Computed values

With r²SCAN+rVV10, we obtain for Ba4AsOTe (space group Cmcm) a ρ × λ (worst axis) of 68.5 ×10⁻¹⁶ Ω m².

Calculations on Zr4N5 (space group C2/m) with DFT-r2SCAN (remark: metallic, and in good metals electrons carry most of the heat) yield a Wiedemann–Franz electronic thermal conductivity at room temperature of 8.3 W/m-K, a K/μ of 1.75, a speed of sound (longitudinal) of 7.93 km/s, a shear wave velocity of 4.52 km/s, a mean acoustic wave velocity of 5.02 km/s, a Debye characteristic temperature of 632 K and a κ_ph,min of 1.7 W/m-K.

With r²SCAN+rVV10, we obtain for AlCd2AgTe4 (space group I-42m, #121) a hole effective mass in the ab plane of 0.76 m_e and a hole mass parallel to the c-axis of 0.60 m_e.

With DFT-r2SCAN, we obtain for BaRhZn2Ga (space group P4/mmm) a Drude plasma frequency of 2.89 eV, a Fermi velocity v_F (rms) of 3.83 ×10⁵ m/s, a figure of merit ρ_0λ of 26.5 ×10⁻¹⁶ Ω m², a lowest Drude plasma frequency of 2.69 eV, a largest principal plasma frequency of 3.26 eV and a ρ × λ (best axis) of 22.9 ×10⁻¹⁶ Ω m².